formula & space group & theory & volume [Å³/atom] \\
\hline
AuLaCs2Cl6 & Fm-3m & r2SCAN+rVV10 & 32.4 \\